Relaxed structures from a DFT study of W on Ag's site at the 1/2⟨110⟩ edge dislocation in Ag (Fm-3m)

They can include metastable forms and reference structures, such as a clean host or a free molecule. Learned potentials proposed many of the starting structures, and made any amorphous part.

The defect in the dipole's cell (Ag743W), relaxed in PBEsol with the first 504 atoms held:
744
Lattice="44.7243 0 0 0.0742 28.0606 2.4825 0 0 9.93" pbc="T T T"
Ag 2.851 1.278 0.74
Ag 17.828 1.309 0.727
Ag 5.831 1.37 0.713
Ag 8.823 1.406 0.7
Ag 11.834 1.407 0.698
Ag 14.84 1.382 0.706
Ag 21.371 8.113 0.733
Ag 35.686 0.871 0.828
Ag 38.652 0.923 0.821
Ag 41.619 1.02 0.801
Ag 44.594 1.149 0.772
Ag 20.813 1.187 0.76
Ag 2.205 8.219 0.763
Ag 18.615 8.267 0.823
Ag 4.942 8.344 0.886
Ag 15.89 8.344 0.969
Ag 7.666 8.354 1.034
Ag 10.408 8.318 1.119
Ag 13.159 8.323 1.093
Ag 7.291 3.689 1.427
Ag 10.323 3.689 1.405
Ag 13.361 3.683 1.412
Ag 16.388 3.652 1.448
Ag 22.384 3.413 1.539
Ag 1.283 3.509 1.516
Ag 19.396 3.549 1.497
Ag 4.277 3.631 1.471
Ag 34.165 10.188 1.512
Ag 36.99 10.206 1.524
Ag 39.812 10.262 1.542
Ag 28.304 3.215 1.581
Ag 31.247 3.175 1.585
Ag 34.188 3.17 1.587
Ag 37.128 3.201 1.586
Ag 25.353 3.294 1.567
Ag 40.073 3.27 1.574
Ag 43.03 3.377 1.551
Ag 42.62 10.367 1.566
Ag 0.684 10.513 1.605
Ag 20.121 10.562 1.635
Ag 39.712 17.345 1.584
Ag 3.462 10.659 1.667
Ag 6.243 10.733 1.748
Ag 17.342 10.686 1.708
Ag 42.49 17.479 1.653
Ag 0.55 17.631 1.697
Ag 3.353 17.748 1.724
Ag 6.171 17.817 1.743
Ag 14.646 17.824 1.748
Ag 9.02 10.729 1.817
Ag 11.79 10.718 1.832
Ag 14.562 10.723 1.789
Ag 8.997 17.844 1.758
Ag 11.822 17.844 1.761
Ag 8.808 5.973 2.09
Ag 11.844 5.965 2.076
Ag 14.892 5.957 2.115
Ag 17.975 5.896 2.209
Ag 5.738 5.956 2.161
Ag 41.464 5.625 2.344
Ag 23.972 5.651 2.331
Ag 44.409 5.737 2.311
Ag 21.005 5.773 2.288
Ag 2.676 5.865 2.253
Ag 29.819 5.511 2.363
Ag 32.726 5.492 2.366
Ag 35.631 5.503 2.367
Ag 38.542 5.545 2.361
Ag 26.904 5.562 2.354
Ag 38.371 12.588 2.378
Ag 41.173 12.672 2.41
Ag 43.964 12.809 2.443
Ag 7.437 27.154 2.445
Ag 10.408 27.176 2.444
Ag 13.383 27.163 2.445
Ag 2.026 12.96 2.481
Ag 4.818 13.067 2.527
Ag 40.976 19.775 2.482
Ag 40.269 26.726 2.541
Ag 43.249 26.849 2.509
Ag 1.503 26.981 2.479
Ag 4.472 27.089 2.455
Ag 16.354 27.112 2.452
Ag 7.614 13.105 2.576
Ag 10.404 13.104 2.605
Ag 13.193 13.098 2.594
Ag 15.985 13.076 2.55
Ag 43.745 19.926 2.555
Ag 1.839 20.052 2.575
Ag 4.688 20.14 2.578
Ag 7.549 20.188 2.581
Ag 10.413 20.203 2.584
Ag 13.275 20.193 2.583
Ag 37.287 26.649 2.564
Ag 1.36 1.215 3.238
Ag 4.34 1.331 3.207
Ag 19.32 1.252 3.226
Ag 7.325 1.394 3.187
Ag 10.328 1.41 3.181
Ag 13.339 1.399 3.183
Ag 16.335 1.353 3.197
Ag 31.307 7.837 3.17
Ag 34.17 7.833 3.171
Ag 25.595 7.933 3.179
Ag 28.447 7.867 3.174
Ag 37.033 7.854 3.174
Ag 39.893 7.911 3.177
Ag 22.768 8.042 3.195
Ag 42.737 8.008 3.181
Ag 0.821 8.142 3.21
Ag 39.749 14.986 3.238
Ag 34.2 0.86 3.31
Ag 37.169 0.891 3.308
Ag 40.134 0.966 3.295
Ag 43.105 1.082 3.269
Ag 19.987 8.192 3.252
Ag 3.578 8.291 3.299
Ag 42.539 15.107 3.282
Ag 0.601 15.26 3.319
Ag 17.251 8.322 3.375
Ag 6.304 8.363 3.445
Ag 3.395 15.386 3.351
Ag 6.198 15.457 3.383
Ag 9.004 15.478 3.409
Ag 11.808 15.476 3.415
Ag 14.612 15.46 3.395
Ag 0.195 22.325 3.434
Ag 3.134 22.431 3.405
Ag 6.052 22.502 3.391
Ag 8.961 22.537 3.387
Ag 11.866 22.54 3.388
Ag 14.774 22.515 3.392
Ag 14.527 8.338 3.522
Ag 41.941 22.197 3.485
Ag 9.034 8.334 3.572
Ag 11.785 8.315 3.603
Ag 38.895 22.092 3.571
Ag 5.781 3.67 3.93
Ag 8.806 3.692 3.894
Ag 11.843 3.686 3.887
Ag 14.876 3.675 3.91
Ag 23.871 3.349 4.037
Ag 41.549 3.32 4.047
Ag 44.516 3.442 4.017
Ag 20.892 3.481 4.002
Ag 2.778 3.575 3.977
Ag 17.894 3.609 3.955
Ag 35.578 10.193 3.999
Ag 38.402 10.228 4.015
Ag 41.218 10.309 4.035
Ag 26.83 3.249 4.058
Ag 29.776 3.19 4.066
Ag 32.718 3.168 4.068
Ag 35.658 3.181 4.069
Ag 38.599 3.23 4.064
Ag 44.016 10.436 4.065
Ag 2.073 10.59 4.115
Ag 41.101 17.405 4.104
Ag 18.733 10.634 4.151
Ag 4.852 10.708 4.189
Ag 15.952 10.715 4.233
Ag 43.88 17.557 4.16
Ag 1.949 17.695 4.195
Ag 4.76 17.789 4.216
Ag 7.584 17.835 4.234
Ag 10.41 17.846 4.244
Ag 13.234 17.837 4.239
Ag 43.327 24.556 4.23
Ag 1.575 24.684 4.197
Ag 4.529 24.784 4.176
Ag 7.472 24.844 4.168
Ag 16.298 24.805 4.175
Ag 10.412 24.866 4.168
Ag 13.353 24.854 4.169
Ag 7.633 10.738 4.27
Ag 10.406 10.721 4.314
Ag 13.175 10.72 4.3
Ag 40.337 24.427 4.273
Ag 16.433 5.937 4.64
Ag 7.278 5.972 4.6
Ag 10.327 5.968 4.559
Ag 13.363 5.963 4.571
Ag 19.499 5.839 4.736
Ag 4.199 5.92 4.693
Ag 28.363 5.532 4.842
Ag 31.273 5.498 4.847
Ag 34.178 5.494 4.849
Ag 37.086 5.52 4.848
Ag 25.441 5.602 4.827
Ag 40.001 5.581 4.837
Ag 22.495 5.708 4.795
Ag 42.932 5.678 4.812
Ag 1.173 5.801 4.769
Ag 36.968 12.568 4.845
Ag 39.773 12.623 4.877
Ag 42.57 12.736 4.909
Ag 0.633 12.886 4.944
Ag 39.609 19.711 4.902
Ag 2.988 27.04 4.948
Ag 5.954 27.127 4.931
Ag 14.869 27.143 4.93
Ag 17.839 27.069 4.942
Ag 8.922 27.17 4.926
Ag 11.896 27.174 4.927
Ag 3.421 13.022 4.986
Ag 17.383 13.045 5.007
Ag 6.216 13.094 5.035
Ag 42.354 19.851 5.01
Ag 38.779 26.68 5.037
Ag 41.759 26.784 5.008
Ag 44.739 26.916 4.976
Ag 9.01 13.107 5.078
Ag 11.798 13.101 5.087
Ag 14.588 13.092 5.058
Ag 0.425 19.994 5.052
Ag 3.261 20.101 5.06
Ag 6.118 20.168 5.062
Ag 8.981 20.199 5.065
Ag 11.844 20.201 5.067
Ag 14.705 20.178 5.064
Ag 44.594 1.149 5.736
Ag 20.813 1.187 5.725
Ag 2.851 1.278 5.705
Ag 17.828 1.309 5.692
Ag 5.831 1.37 5.678
Ag 8.823 1.406 5.665
Ag 11.834 1.407 5.663
Ag 14.84 1.382 5.671
Ag 29.877 7.848 5.654
Ag 32.739 7.832 5.652
Ag 35.602 7.84 5.655
Ag 27.019 7.895 5.659
Ag 38.464 7.878 5.658
Ag 24.177 7.982 5.667
Ag 41.318 7.954 5.66
Ag 21.371 8.113 5.698
Ag 44.147 8.07 5.673
Ag 2.206 8.219 5.728
Ag 38.352 14.95 5.695
Ag 41.145 15.039 5.744
Ag 35.686 0.87 5.793
Ag 38.651 0.923 5.786
Ag 41.619 1.02 5.766
Ag 18.615 8.267 5.788
Ag 43.932 15.184 5.784
Ag 1.997 15.329 5.818
Ag 4.796 15.429 5.849
Ag 4.942 8.344 5.851
Ag 15.89 8.344 5.934
Ag 16.013 15.44 5.86
Ag 7.601 15.472 5.88
Ag 10.407 15.479 5.898
Ag 13.21 15.471 5.89
Ag 43.437 22.262 5.939
Ag 1.668 22.382 5.9
Ag 4.594 22.471 5.879
Ag 7.507 22.523 5.871
Ag 10.414 22.542 5.87
Ag 13.32 22.531 5.872
Ag 7.666 8.354 5.999
Ag 40.428 22.137 6.005
Ag 10.408 8.318 6.084
Ag 13.159 8.323 6.058
Ag 4.277 3.631 6.436
Ag 7.291 3.689 6.392
Ag 10.324 3.689 6.37
Ag 13.361 3.683 6.378
Ag 16.388 3.652 6.413
Ag 28.304 3.215 6.546
Ag 25.353 3.294 6.532
Ag 40.073 3.27 6.54
Ag 22.384 3.413 6.504
Ag 43.03 3.377 6.516
Ag 1.283 3.509 6.481
Ag 19.396 3.549 6.462
Ag 34.165 10.188 6.477
Ag 36.99 10.206 6.489
Ag 39.812 10.262 6.507
Ag 42.62 10.367 6.531
Ag 39.712 17.345 6.549
Ag 31.247 3.175 6.55
Ag 34.188 3.17 6.552
Ag 37.128 3.201 6.55
Ag 0.684 10.512 6.57
Ag 20.121 10.562 6.6
Ag 3.462 10.659 6.632
Ag 42.49 17.479 6.618
Ag 8.942 24.859 6.65
Ag 6.243 10.733 6.713
Ag 17.343 10.687 6.673
Ag 0.55 17.631 6.662
Ag 3.353 17.748 6.689
Ag 6.171 17.817 6.708
Ag 8.997 17.844 6.723
Ag 11.822 17.844 6.725
Ag 14.646 17.824 6.713
Ag 41.834 24.489 6.733
Ag 0.092 24.622 6.695
Ag 3.054 24.738 6.667
Ag 6.001 24.819 6.653
Ag 14.825 24.834 6.654
Ag 11.883 24.864 6.651
Ag 9.02 10.73 6.781
Ag 11.79 10.718 6.797
Ag 14.563 10.723 6.754
Ag 38.835 24.379 6.779
Ag 11.843 5.965 7.041
Ag 5.738 5.956 7.126
Ag 8.807 5.973 7.055
Ag 14.893 5.957 7.08
Ag 2.676 5.865 7.218
Ag 17.974 5.896 7.174
Ag 29.819 5.511 7.328
Ag 32.726 5.492 7.331
Ag 35.631 5.503 7.332
Ag 38.542 5.546 7.326
Ag 26.904 5.562 7.319
Ag 41.464 5.625 7.309
Ag 23.972 5.651 7.296
Ag 44.409 5.737 7.276
Ag 21.005 5.773 7.252
Ag 38.371 12.589 7.343
Ag 41.173 12.673 7.375
Ag 43.964 12.809 7.408
Ag 2.026 12.96 7.446
Ag 40.976 19.775 7.447
Ag 1.503 26.981 7.444
Ag 4.472 27.089 7.42
Ag 16.354 27.112 7.416
Ag 7.437 27.154 7.41
Ag 10.408 27.176 7.409
Ag 13.383 27.163 7.411
Ag 4.818 13.067 7.492
Ag 7.614 13.105 7.541
Ag 15.985 13.076 7.515
Ag 43.745 19.926 7.52
Ag 1.839 20.052 7.54
Ag 4.688 20.14 7.543
Ag 7.549 20.188 7.546
Ag 10.413 20.203 7.549
Ag 13.275 20.193 7.548
Ag 37.287 26.649 7.529
Ag 40.269 26.726 7.506
Ag 43.249 26.849 7.474
Ag 10.404 13.104 7.57
Ag 13.192 13.098 7.559
Ag 10.327 1.41 8.146
Ag 13.339 1.398 8.148
Ag 31.307 7.837 8.135
Ag 34.17 7.833 8.136
Ag 25.595 7.933 8.144
Ag 28.447 7.867 8.139
Ag 37.033 7.854 8.139
Ag 39.893 7.911 8.141
Ag 42.737 8.008 8.146
Ag 43.105 1.082 8.234
Ag 1.36 1.215 8.203
Ag 4.34 1.331 8.172
Ag 19.32 1.252 8.191
Ag 7.325 1.394 8.152
Ag 16.335 1.353 8.162
Ag 22.768 8.043 8.16
Ag 0.821 8.142 8.175
Ag 19.987 8.192 8.217
Ag 39.749 14.986 8.203
Ag 42.539 15.107 8.247
Ag 34.2 0.86 8.275
Ag 37.169 0.891 8.273
Ag 40.134 0.966 8.26
Ag 3.578 8.291 8.264
Ag 17.251 8.322 8.34
Ag 0.601 15.26 8.284
Ag 3.395 15.386 8.316
Ag 6.198 15.457 8.348
Ag 6.304 8.363 8.41
Ag 9.004 15.478 8.374
Ag 11.808 15.476 8.38
Ag 14.612 15.46 8.36
Ag 41.941 22.198 8.45
Ag 0.196 22.325 8.399
Ag 3.134 22.43 8.37
Ag 6.052 22.502 8.356
Ag 8.961 22.537 8.352
Ag 11.866 22.54 8.353
Ag 14.774 22.515 8.357
Ag 9.034 8.333 8.537
Ag 14.527 8.338 8.487
Ag 38.895 22.092 8.536
Ag 11.785 8.315 8.568
Ag 2.778 3.575 8.942
Ag 17.894 3.609 8.92
Ag 5.782 3.67 8.895
Ag 8.805 3.692 8.86
Ag 11.843 3.686 8.852
Ag 14.877 3.675 8.874
Ag 26.83 3.249 9.023
Ag 29.776 3.19 9.031
Ag 32.718 3.168 9.033
Ag 35.658 3.181 9.034
Ag 38.599 3.23 9.029
Ag 23.871 3.349 9.002
Ag 41.55 3.319 9.012
Ag 44.516 3.442 8.982
Ag 20.893 3.481 8.967
Ag 35.578 10.193 8.964
Ag 38.402 10.228 8.98
Ag 41.218 10.309 9
Ag 44.016 10.436 9.03
Ag 2.073 10.59 9.08
Ag 18.732 10.634 9.116
Ag 41.101 17.405 9.068
Ag 43.88 17.557 9.124
Ag 4.529 24.783 9.141
Ag 7.472 24.844 9.133
Ag 16.298 24.805 9.14
Ag 10.413 24.866 9.133
Ag 13.353 24.854 9.134
Ag 4.852 10.708 9.154
Ag 7.633 10.737 9.235
Ag 15.952 10.715 9.198
Ag 1.949 17.695 9.159
Ag 4.761 17.789 9.18
Ag 7.584 17.835 9.198
Ag 10.41 17.847 9.208
Ag 13.234 17.837 9.203
Ag 40.337 24.427 9.238
Ag 43.327 24.556 9.195
Ag 1.575 24.684 9.162
Ag 10.405 10.721 9.279
Ag 13.175 10.721 9.265
Ag 10.328 5.968 9.524
Ag 13.363 5.963 9.535
Ag 16.434 5.937 9.606
Ag 7.278 5.973 9.566
Ag 1.173 5.801 9.734
Ag 19.5 5.839 9.701
Ag 4.199 5.92 9.658
Ag 28.363 5.532 9.807
Ag 31.273 5.498 9.812
Ag 34.178 5.494 9.814
Ag 37.086 5.52 9.813
Ag 25.441 5.602 9.792
Ag 40.001 5.581 9.802
Ag 22.495 5.708 9.76
Ag 42.932 5.678 9.777
Ag 36.968 12.568 9.81
Ag 39.773 12.623 9.842
Ag 42.57 12.736 9.874
Ag 0.633 12.886 9.909
Ag 39.609 19.711 9.866
Ag 44.739 26.916 9.94
Ag 2.988 27.04 9.912
Ag 5.954 27.127 9.895
Ag 14.869 27.143 9.894
Ag 17.839 27.069 9.906
Ag 8.921 27.17 9.89
Ag 11.896 27.174 9.892
Ag 3.421 13.022 9.951
Ag 17.383 13.045 9.972
Ag 6.216 13.094 10
Ag 9.01 13.106 10.043
Ag 14.588 13.092 10.023
Ag 42.354 19.851 9.974
Ag 0.425 19.994 10.016
Ag 3.261 20.101 10.024
Ag 6.118 20.168 10.026
Ag 8.981 20.199 10.029
Ag 11.844 20.201 10.031
Ag 14.705 20.178 10.028
Ag 38.779 26.68 10.001
Ag 41.759 26.784 9.972
Ag 11.798 13.101 10.052
Ag 29.877 7.848 10.619
Ag 32.739 7.832 10.617
Ag 35.602 7.84 10.62
Ag 27.019 7.895 10.624
Ag 38.464 7.878 10.623
Ag 24.177 7.982 10.632
Ag 41.318 7.954 10.625
Ag 44.147 8.07 10.638
Ag 38.352 14.95 10.66
Ag 41.145 15.039 10.708
Ag 43.932 15.184 10.748
Ag 1.997 15.329 10.782
Ag 4.796 15.429 10.813
Ag 16.014 15.439 10.824
Ag 7.601 15.472 10.844
Ag 4.595 22.471 10.843
Ag 7.507 22.523 10.835
Ag 10.414 22.542 10.834
Ag 13.32 22.531 10.836
Ag 10.406 15.479 10.862
Ag 13.21 15.471 10.854
Ag 43.437 22.262 10.903
Ag 1.668 22.382 10.864
Ag 40.428 22.137 10.969
Ag 3.054 24.739 11.631
Ag 6.002 24.819 11.617
Ag 14.825 24.834 11.618
Ag 8.943 24.859 11.614
Ag 11.883 24.864 11.615
Ag 38.835 24.379 11.743
Ag 41.834 24.489 11.697
Ag 0.092 24.622 11.659
Ag 26.768 0.943 0.816
Ag 29.737 0.879 0.826
Ag 32.711 0.856 0.826
Ag 23.796 1.052 0.792
Ag 28.516 10.223 1.528
Ag 31.339 10.192 1.515
Ag 25.702 10.291 1.552
Ag 22.904 10.408 1.586
Ag 25.847 17.407 1.589
Ag 23.062 17.518 1.655
Ag 20.275 17.666 1.699
Ag 17.467 17.769 1.727
Ag 30.04 19.693 2.218
Ag 32.793 19.715 2.154
Ag 35.532 19.693 2.206
Ag 32.762 12.553 2.339
Ag 35.566 12.557 2.349
Ag 38.254 19.675 2.345
Ag 27.154 12.614 2.386
Ag 29.957 12.57 2.353
Ag 24.358 12.714 2.42
W 27.329 19.698 2.368
Ag 21.568 12.853 2.458
Ag 18.779 12.996 2.5
Ag 24.595 19.816 2.486
Ag 25.289 26.752 2.534
Ag 22.302 26.887 2.501
Ag 19.324 27.015 2.47
Ag 21.803 19.96 2.553
Ag 18.982 20.079 2.575
Ag 16.132 20.155 2.579
Ag 31.268 26.622 2.572
Ag 34.284 26.622 2.571
Ag 28.275 26.665 2.56
Ag 31.376 14.93 3.153
Ag 34.164 14.925 3.155
Ag 36.955 14.931 3.186
Ag 25.79 15.024 3.242
Ag 28.582 14.952 3.193
Ag 28.253 0.908 3.303
Ag 31.224 0.862 3.309
Ag 25.283 0.994 3.287
Ag 22.301 1.121 3.261
Ag 22.999 15.147 3.287
Ag 20.211 15.298 3.327
Ag 17.415 15.406 3.359
Ag 20.629 22.357 3.425
Ag 17.693 22.454 3.402
Ag 26.636 22.098 3.55
Ag 23.599 22.233 3.477
Ag 29.686 22.059 3.628
Ag 32.764 22.066 3.677
Ag 35.813 22.062 3.658
Ag 32.777 17.313 3.922
Ag 29.927 10.205 4.002
Ag 32.753 10.186 3.993
Ag 24.301 10.345 4.049
Ag 27.108 10.251 4.022
Ag 30.012 17.301 3.959
Ag 35.547 17.299 3.951
Ag 38.324 17.308 4.025
Ag 27.228 17.355 4.012
Ag 21.51 10.482 4.09
Ag 24.441 17.439 4.11
Ag 21.666 17.597 4.163
Ag 18.87 17.723 4.196
Ag 16.056 17.801 4.221
Ag 22.224 24.591 4.22
Ag 19.253 24.715 4.191
Ag 31.236 24.332 4.336
Ag 34.293 24.342 4.344
Ag 28.215 24.366 4.313
Ag 37.327 24.351 4.319
Ag 25.214 24.462 4.268
Ag 31.406 19.713 4.649
Ag 34.153 19.711 4.65
Ag 31.36 12.557 4.825
Ag 34.163 12.554 4.824
Ag 28.676 19.687 4.761
Ag 36.887 19.674 4.75
Ag 28.555 12.586 4.851
Ag 25.755 12.656 4.885
Ag 22.961 12.775 4.921
Ag 25.967 19.744 4.891
Ag 20.175 12.931 4.961
Ag 23.207 19.888 5.004
Ag 26.78 26.702 5.032
Ag 23.793 26.823 5.001
Ag 20.814 26.951 4.967
Ag 20.407 20.026 5.053
Ag 17.565 20.122 5.059
Ag 29.769 26.638 5.05
Ag 32.775 26.618 5.052
Ag 35.788 26.631 5.051
Ag 32.768 14.931 5.631
Ag 35.558 14.927 5.649
Ag 29.979 14.935 5.652
Ag 27.185 14.978 5.697
Ag 24.394 15.075 5.748
Ag 26.768 0.945 5.783
Ag 29.737 0.882 5.791
Ag 32.711 0.858 5.791
Ag 23.793 1.055 5.758
Ag 21.609 15.228 5.79
Ag 18.815 15.36 5.825
Ag 22.107 22.296 5.929
Ag 19.156 22.41 5.895
Ag 16.231 22.488 5.877
Ag 25.117 22.166 5.995
Ag 28.189 22.085 6.098
Ag 37.35 22.067 6.103
Ag 31.24 22.067 6.151
Ag 34.284 22.064 6.156
Ag 31.39 17.312 6.416
Ag 34.16 17.309 6.411
Ag 28.516 10.221 6.493
Ag 31.34 10.192 6.479
Ag 25.702 10.289 6.516
Ag 28.615 17.313 6.466
Ag 36.933 17.297 6.467
Ag 25.836 17.38 6.545
Ag 22.903 10.406 6.551
Ag 23.059 17.519 6.622
Ag 20.271 17.666 6.664
Ag 17.465 17.768 6.692
Ag 23.716 24.521 6.722
Ag 20.733 24.657 6.688
Ag 17.772 24.765 6.663
Ag 29.733 24.35 6.815
Ag 32.77 24.344 6.828
Ag 35.81 24.342 6.817
Ag 26.714 24.403 6.774
Ag 32.774 19.719 7.117
Ag 30.038 19.692 7.189
Ag 35.523 19.693 7.17
Ag 29.957 12.567 7.318
Ag 32.76 12.557 7.303
Ag 35.566 12.557 7.314
Ag 27.314 19.696 7.327
Ag 38.248 19.676 7.31
Ag 27.154 12.608 7.35
Ag 24.357 12.708 7.385
Ag 21.569 12.856 7.423
Ag 24.582 19.808 7.449
Ag 19.325 27.015 7.436
Ag 18.78 12.996 7.465
Ag 21.814 19.962 7.52
Ag 18.987 20.079 7.538
Ag 16.137 20.155 7.545
Ag 31.27 26.627 7.536
Ag 34.284 26.624 7.535
Ag 28.273 26.67 7.522
Ag 25.287 26.759 7.498
Ag 22.306 26.883 7.466
Ag 31.374 14.932 8.122
Ag 34.163 14.927 8.116
Ag 22.303 1.119 8.225
Ag 28.582 14.949 8.154
Ag 36.954 14.933 8.153
Ag 25.789 15.016 8.205
Ag 28.252 0.906 8.27
Ag 31.223 0.862 8.275
Ag 25.283 0.992 8.253
Ag 23.001 15.148 8.255
Ag 20.213 15.299 8.289
Ag 17.416 15.407 8.326
Ag 23.604 22.23 8.438
Ag 20.629 22.358 8.393
Ag 17.691 22.454 8.366
Ag 26.629 22.116 8.516
Ag 29.715 22.064 8.619
Ag 32.768 22.068 8.643
Ag 35.812 22.062 8.619
Ag 30.002 17.306 8.918
Ag 32.776 17.312 8.887
Ag 35.545 17.3 8.916
Ag 27.107 10.248 8.988
Ag 29.926 10.203 8.967
Ag 32.753 10.187 8.957
Ag 24.301 10.344 9.015
Ag 27.225 17.325 8.985
Ag 38.323 17.31 8.99
Ag 21.51 10.483 9.054
Ag 24.448 17.441 9.071
Ag 21.668 17.597 9.127
Ag 18.871 17.723 9.162
Ag 16.057 17.802 9.186
Ag 25.21 24.461 9.231
Ag 22.224 24.589 9.186
Ag 19.25 24.715 9.157
Ag 31.25 24.344 9.308
Ag 34.292 24.342 9.312
Ag 28.221 24.368 9.272
Ag 37.327 24.351 9.282
Ag 31.404 19.708 9.626
Ag 34.151 19.711 9.608
Ag 36.886 19.675 9.716
Ag 28.555 12.586 9.815
Ag 31.361 12.554 9.79
Ag 34.162 12.556 9.788
Ag 25.755 12.657 9.85
Ag 28.663 19.674 9.756
Ag 22.96 12.775 9.887
Ag 20.175 12.932 9.925
Ag 25.956 19.744 9.893
Ag 20.815 26.951 9.931
Ag 23.204 19.889 9.981
Ag 20.405 20.026 10.012
Ag 17.566 20.122 10.025
Ag 29.768 26.641 10.013
Ag 32.778 26.623 10.02
Ag 35.789 26.63 10.016
Ag 26.78 26.7 9.996
Ag 23.794 26.821 9.965
Ag 29.977 14.936 10.617
Ag 32.767 14.929 10.597
Ag 35.556 14.928 10.614
Ag 27.185 14.978 10.665
Ag 24.397 15.082 10.715
Ag 21.609 15.226 10.755
Ag 18.817 15.361 10.79
Ag 16.23 22.488 10.843
Ag 22.111 22.298 10.896
Ag 19.153 22.41 10.859
Ag 28.139 22.058 11.049
Ag 25.12 22.172 10.965
Ag 31.251 22.067 11.115
Ag 34.288 22.064 11.124
Ag 37.349 22.067 11.068
Ag 28.611 17.329 11.441
Ag 31.388 17.31 11.377
Ag 34.158 17.308 11.378
Ag 36.931 17.297 11.431
Ag 17.772 24.765 11.629
Ag 26.718 24.403 11.738
Ag 23.714 24.526 11.688
Ag 20.733 24.657 11.65
Ag 29.723 24.342 11.767
Ag 32.768 24.342 11.796
Ag 35.813 24.342 11.783
